Simulation summary

HSE run on C3 N3 Si2 Ti8 [P3̄m1, No. 164], tin-on-silicon substitution, x_Sn = 16.7% finished: density of states within about 0.4 eV of the Fermi level = 0.251 states/eV per atom
GGA-PBEsol run on Ca1 In1 N1 Sr2 [P4/mmm, No. 123], lanthanum-on-strontium substitution, substituted fraction x = 1/16 finished: substitution energy = -1.12 eV
LDA run on Ag2 Sr1 Zn1 [R3m, No. 160] finished: energy of formation = -0.18 eV per atom
PET-OMat-S (machine-learned potential) run on Ge1 K1 Te3(001) surface [P1̄, No. 2], 19.6 Å thick film finished: surface energy = 0.16 J/m²
GGA-PBEsol run on Si1 Sr4 Zn3 [Pmm2, No. 25], neutral zinc vacancy (site 2 of 3), 32-site supercell finished: density of states within about 0.4 eV of the Fermi level = 0.809 states/eV per atom
LDA run on Ni2Zr2Ge3 [P21/m], Au substituting for Ni, 1 in 8 (remark: doubtful: it includes the strain energy of another functional's geometry) finished: substitution energy = 1.20 eV
r2SCAN+rVV10 run on Mn2 S6 Ta1 [C2/m, No. 12], atomically thin sheet, 1L (remark: doubtful: the k-mesh, or the interpolation on it, may be too coarse) finished: net moment = 0.58 μB per atom
BLYP run on Ge1 Si5 [P2/c, No. 13] (remark: doubtful: it includes the strain energy of another functional's geometry) finished: energy of formation = 0.03 eV per atom